Computed values

Within r²SCAN, Mg2Zr3N5 [I4/mmm] is found to have an E_form of -1.67 eV per atom.
CoCrO3 [R3c] was studied in r²SCAN, where its E_form equals -1.85 eV per atom.
Li15FeO7N [Cm] was studied in r²SCAN, where its E_form equals -1.61 eV per atom.
Within r²SCAN+rVV10, Li2CdSe2 [P4_2/nmc] is found to have an E_form of -1.09 eV per atom.
Within r²SCAN, SrCuZnGaSe2S2 [P31] is found to have an E_form of -1.11 eV per atom.
Within r²SCAN, KZnAs [P4/nmm] is found to have an E_form of -0.56 eV per atom.
Tl3TaS4 [I-43m] was studied in r²SCAN+rVV10, where its E_form equals -0.80 eV per atom.
LiRh3Ga2 [P-3m1] was studied in r²SCAN, where its E_form equals -0.69 eV per atom.
Zn2Mn2GaRhO8 [P43212] was studied in r²SCAN, where its E_form equals -1.76 eV per atom.
Within r²SCAN, AcRh [Cmcm] is found to have an E_form of -0.70 eV per atom.
Within HSE, Zn2NF [Pna2_1] is found to have an E_form of -0.91 eV per atom.
Within r²SCAN, WNi6Ge [P4/mmm] is found to have an E_form of -0.10 eV per atom.